Simulation summary

## pristine Pt(111) surface, reaction Ti(NMe2)4 → Ti(NMe2)3* + NMe2* (dissociative adsorption), 1.07 nm² surface cell
r2SCAN+rVV10 results
remark: its electronic state is in doubt; other bonds change too; the saddle covers only a later part of the step
zero-point energy correction to the activation energy from the adsorbed state: -0.02 eV
ZPE correction to the transition state energy, referenced to the separated reactants: 0.00 eV

## hydroxylated beta-Ga$_{2}$O$_{3}$ (010) surface with 5.8 terminal and 5.8 bridging OH groups per square nanometre, reaction O-SnCl3* + H2O → O-SnCl2(OH)* + HCl (co-reactant's ligand exchange; following O-H* + SnCl4 → O-SnCl3* + HCl; the grafted Sn is bonded to one O and two OH of the surface), 1.37 nm² surface cell
r2SCAN+rVV10 results
remark: the saddle covers only part of the step
zero-point energy correction to the activation energy from the adsorbed state: -0.04 eV
ZPE correction to the transition state energy, referenced to the separated reactants: 0.10 eV

## Si$_{0.5}$Ge$_{0.5}$(100)-2×1 with one H saturating the dangling bond of each dimer atom, etch step (*Ge)(*Si)(*SiH)GeF + HF(g) → (*Ge)(*SiH)GeF2 + *SiH (HF breaking the Ge-Si back bond), bond cleavage at the Ge initially bound to F (1.77 Å), Si (2.40 Å), Si (2.46 Å) and Ge (2.44 Å), the broken bond being 2.40 Å long, 1.22 nm² cell
r2SCAN+rVV10 results
remark: one random arrangement of the alloy
ZPE correction to the activation energy from the adsorbed state: -0.14 eV
zero-point energy correction to the TS energy with respect to the isolated reactants: -0.07 eV
ΔZPE for reactant adsorption: 0.08 eV
zero-point energy difference, product minus isolated reactants: 0.01 eV

## TiN(111), with a full layer of NH in the places of the next N, etch step *NH + HF(g) → F (on 1 Ti) + *NH-H (HF splitting its H-F bond), 0.93 nm² surface cell
r2SCAN+rVV10 results
zero-point correction to the activation barrier from the adsorbed state: 0.02 eV
ZPE correction to the transition-state energy (vs. separated reactants): 0.10 eV
ΔZPE of adsorption before reaction: 0.09 eV

## otherwise clean GaN(10-10) having one scandium atom in the nearest like top site not bonded to the site, reaction NH3(g) + CH3* → NH2* + CH4(g) (exchange with a surface group; the molecule's H atom bonds to the surface group's C atom, and the rest of the molecule stays on the surface) at a surface Ga atom, H on an adjacent N, 1.32 nm² surface cell
r2SCAN+rVV10 results
zero-point energy correction to the activation energy from the adsorbed state: -0.03 eV
ZPE correction to the transition state energy, referenced to the separated reactants: 0.10 eV
zero-point correction to E$_{ads}$ before reaction: 0.12 eV
ΔZPE of reaction (separated reactants → separated products): 0.04 eV

## bare InAs(110), etch step (*As)2(*AsH)InBr → the surface without it + InBr(g) (InBr leaving; once the site has reacted with 1 HBr), 1.57 nm² cell
r2SCAN+rVV10 results
remark: the saddle covers only part of the step
ZPVE correction to the reaction barrier: -0.04 eV

## Si(100)-2×1 fully terminated by H–Si–Si–H dimers, reaction Si-H* + Zr(MeCp)2Me(OMe) → Si-Zr(MeCp)2(OMe)* + CH4 (ligand exchange on a hydrogen-ended surface), 1.18 nm² supercell
r2SCAN+rVV10 results
remark: crowded by its periodic images
zero-point energy correction to the activation barrier from the adsorbed state: -0.03 eV
ZPE correction to the TS energy (relative to separated reactants): -0.03 eV

## α-cristobalite SiO$_{2}$(101) with single silanols (one OH per surface Si) at 4.9 per nm², reaction O-GaCl2* + Sb(SiMe3)3 → O-GaCl(Sb(SiMe3)2)* + SiMe3Cl (ligand swap with a co-reactant; following O-H* + GaCl3 → O-GaCl2* + HCl; the grafted Ga is bonded to one O and one OH of the surface), 1.63 nm² surface cell
r2SCAN+rVV10 results
zero-point energy correction to the activation energy from the adsorbed state: -0.01 eV
ZPE correction to the transition state energy, referenced to the separated reactants: -0.02 eV
zero-point correction to E$_{ads}$ before reaction: -0.01 eV
ΔZPE of reaction (separated reactants → separated products): -0.01 eV

## hydroxylated α-Al$_{2}$O$_{3}$(0001), with 15.3 bridging OH per nm², reaction O-H* + Al(acac)3 → O-Al(acac)2* + Hacac (first ligand exchange), 1.37 nm² supercell
r2SCAN+rVV10 results
remark: crowded by its periodic images; other bonds change too
zero-point energy correction to the activation barrier from the adsorbed state: -0.11 eV
ZPE correction to the TS energy (relative to separated reactants): -0.13 eV

## pristine Cu(110) surface, reaction WCl5 → WCl4* + Cl* (dissociative adsorption), 1.08 nm² surface cell
r2SCAN+rVV10 results
zero-point energy correction to the activation energy from the adsorbed state: -0.01 eV
ZPE correction to the transition state energy, referenced to the separated reactants: 0.01 eV
zero-point correction to E$_{ads}$ before reaction: 0.02 eV
zero-point vibrational contribution to the energy of reaction, with the separated reactants as the zero of energy and the product as the final state: 0.01 eV

## pristine Ag(111) surface, reaction WCl5 → WCl4* + Cl* (dissociative adsorption), 1.15 nm² surface cell
r2SCAN+rVV10 results
zero-point energy correction to the activation energy from the adsorbed state: -0.01 eV
ZPE correction to the transition state energy, referenced to the separated reactants: -0.01 eV
zero-point correction to E$_{ads}$ before reaction: 0.00 eV
zero-point vibrational contribution to the energy of reaction, with the separated reactants as the zero of energy and the product as the final state: -0.01 eV

## pristine Ni(111) surface, reaction CoCp(CO)2 → Co(C5H5)(CO)* + CO* (dissociative adsorption), 0.83 nm² surface cell
r2SCAN+rVV10 results
zero-point energy correction to the activation energy from the adsorbed state: -0.02 eV
ZPE correction to the transition state energy, referenced to the separated reactants: -0.07 eV
zero-point correction to E$_{ads}$ before reaction: -0.05 eV
zero-point vibrational contribution to the energy of reaction, with the separated reactants as the zero of energy and the product as the final state: -0.06 eV

## LaF$_{3}$(0001) surface, ligand transfer F* + Al(CH3)3 → CH3* + AlF(CH3)2, which hands CH3 to a top La atom (originally bonded to 9 F; already with 2 CH3 in place of as many F), 1.33 nm² surface cell
r2SCAN+rVV10 results
zero-point correction to the activation barrier from the adsorbed state: 0.01 eV
ZPE correction to the transition-state energy (vs. separated reactants): 0.07 eV
ΔZPE of adsorption before reaction: 0.06 eV

## β-Si$_{3}$N$_{4}$(0001) with NH$_{2}$ at 6.0 × 10¹⁴ cm⁻² and NH at 6.0 × 10¹⁴ cm⁻², reaction N-H* + SiH3Cl → N-SiH3* + HCl (first ligand exchange), 1.50 nm² supercell
r2SCAN+rVV10 results
zero-point correction to the activation barrier (from an intermediate): -0.09 eV
ZPE correction to the TS energy (relative to separated reactants): -0.04 eV
zero-point correction to the adsorption energy of the unreacted molecule: 0.06 eV
ΔZPE (separated reactants → separated products): -0.11 eV

## amorphous Ta$_{2}$O$_{5}$ surface with an OH density of 4.7 nm⁻², reaction O-Zr(NMe2)3* + H2O → O-Zr(NMe2)2(OH)* + HNMe2 (co-reactant's ligand exchange; following O-H* + Zr(NMe2)4 → O-Zr(NMe2)3* + HNMe2; the grafted Zr is bonded to two O and one OH of the surface), 1.27 nm² surface cell
r2SCAN+rVV10 results
remark: one patch of a glass that a learned potential made; the reference surface relaxed to a lower form; the starting fragment isn't quite the equation's
zero-point energy correction to the activation energy from the adsorbed state: -0.02 eV
ZPE correction to the transition state energy, referenced to the separated reactants: 0.06 eV
zero-point correction to E$_{ads}$ before reaction: 0.09 eV

## bare InP(110) slab, etch step *In + *PH2 + HF(g) → *In-F + PH3(g) (HF turning PH2 into PH3; once the site has reacted with 2 HF), 1.47 nm² surface cell
r2SCAN+rVV10 results
remark: the saddle covers only a later part of the step
ZPE correction to the activation energy from the adsorbed state: -0.06 eV
zero-point energy correction to the TS energy with respect to the isolated reactants: 0.03 eV

## H-terminated Ge(110) (one H per surface Ge atom), etch step (*Ge)(*GeH)2GeCl + HF(g) → (*Ge)(*GeH)GeClF + *GeH2 (HF breaking the Ge-Ge chain bond), 1.36 nm² surface cell
r2SCAN+rVV10 results
ZPE correction to the activation energy from the adsorbed state: -0.15 eV
zero-point energy correction to the TS energy with respect to the isolated reactants: -0.10 eV
ΔZPE for reactant adsorption: 0.06 eV
zero-point energy difference, product minus isolated reactants: 0.02 eV

## H-terminated In$_{0.5}$Ga$_{0.5}$P(001)-(2×2), reaction Zn(C2H5)2(g) + H* → ZnC2H5* + C2H6(g) (exchange with a surface group; the molecule's C atom bonds to the surface group's H atom, and the rest of the molecule stays on the surface) at a surface P atom, dimers each with one H adsorbed, cell 1.28 nm²
r2SCAN+rVV10 results
remark: one random arrangement of the alloy
zero-point energy correction to the activation barrier from the adsorbed state: -0.08 eV
ZPE correction to the TS energy (relative to separated reactants): -0.07 eV
zero-point correction to the adsorption energy of the unreacted molecule: 0.00 eV
ΔZPE (separated reactants → separated products): 0.07 eV

## otherwise H-covered InN(0001)-2×2 with N adatoms, reaction SiH3* + H* → SiH4(g) (recombinative desorption) at an adatom and the nearest rest atom (N-SiH3 and In-H), 1.30 nm² cell
r2SCAN+rVV10 results
remark: the reference surface relaxed to a lower form
ZPE correction to E$_{a}$: 0.00 eV

## monoclinic HfO$_{2}$(-111) bearing 2.3 terminal OH and 2.3 bridging OH per nm² (hydroxylated), reaction O-H* + AlBr3 → O-AlBr2* + HBr (first ligand exchange), 1.31 nm² supercell
r2SCAN+rVV10 results
remark: other bonds change too; the saddle covers only part of the step; the saddle may be that of another motion
zero-point correction to the activation barrier (from the start of the path): -0.02 eV
ZPE correction to the TS energy (relative to separated reactants): 0.01 eV